Computed values

orthorhombic Zr3NbO8 (zirconium niobium oxide) (Pmmm) by r²SCAN → formation energy -3.44 eV atom⁻¹
orthorhombic intermetallic Au5CuSn2 (Pmm2) by GGA-PBE → formation energy -0.05 eV atom⁻¹
Pt3NiGe2Si2 (Pm) by PET-OMat-S (machine-learned potential) → formation energy -0.51 eV atom⁻¹
cubic Al4Sb3P (P-43m) by PET-OMAD-S (machine-learned potential) → formation energy -0.19 eV atom⁻¹
trigonal Sr2TiNbSe6 (strontium titanium niobium selenide) (P-3m1) by GGA-PBE → formation energy -1.30 eV atom⁻¹
tetragonal Cs2ClBr (P4/mmm) by PET-OMAD-S (machine-learned potential) → formation energy -1.94 eV atom⁻¹
trigonal In4N3Sb (P3m1) by GGA-PBE → formation energy 0.20 eV atom⁻¹
zincblende SiSn by revTPSS (remark: doubtful: it includes the strain energy of another functional's geometry) → formation energy 0.16 eV atom⁻¹
cubic lead(II) zirconate (Pm-3m), started as Pmmm by r²SCAN → formation energy -2.73 eV atom⁻¹
cubic La2MnTiO6 (lanthanum manganese titanium oxide) (Fm-3m) by GGA-PBE (remark: doubtful: it includes the strain energy of another functional's geometry) → formation energy -2.88 eV atom⁻¹
monoclinic Hf2ZrCrC4 (hafnium zirconium chromium carbide) (C2/m) by vdW-DF-C09 (remark: doubtful: it includes the strain energy of another functional's geometry) → formation energy -0.66 eV atom⁻¹
monoclinic intermetallic Cu3Al4 (C2/m) by GGA-PBEsol → formation energy -0.10 eV atom⁻¹